Simulation summary

| crystal | space group | case | functional | result |
|---|---|---|---|---|
| CsKIn2F6 | Pc | - | HSE06 | computed smallest direct gap 4.83 eV; computed band gap including spin-orbit coupling 4.72 eV |
| W2NbB | Cmcm, no. 63 | (131) surface plane | r2SCAN | surface energy σ 3.57 J/m^2 |
| ThTcGaH2 | Cmcm | - | r2SCAN | shear modulus G 44 GPa; Young's modulus 116 GPa |
| ZrCs2Te3O12 | R-3m, no. 166 | - | HSE06 | computed smallest direct gap 3.99 eV |
| Co2UB2 | I4/mmm, no. 139 | (112) surface plane, no spin | PBEsol | E_vac − EF 3.79 eV |
| Cs2KYH6 | Fm-3m | (210) surface | r2SCAN | surface energy σ 0.31 J/m^2 |
| ScC8 | P6/mmm | - | r2SCAN | atomic volume 9.4 Å³ per atom |
| Hf2N2Te | P63/mmc | - | r2SCAN | formation energy -1.31 eV atom⁻¹ |
| VP2O7 | P212121 | - | r2SCAN | maximum local moment m_max 0.79 Bohr magnetons; magnetization 0.09 T; E(lowest non-FM order) − E(FM) 4 meV per magnetic atom |
| WTiHf2C4 | P2/m, no. 10 | (111) surface plane | r2SCAN | surface energy σ 1.60 J/m^2 |
| Ti5IrO12 | I41md | - | r2SCAN+U | theoretical density 5.46 g cm⁻³; energy relative to the most stable decomposition products 45 meV/atom |
| Fe2TmSi2 | I4/mmm, no. 139 | - | r2SCAN | theoretical density 7.38 g cm⁻³; energy relative to the most stable decomposition products -44 meV/atom; density of states at the Fermi level 0.29 per eV per atom |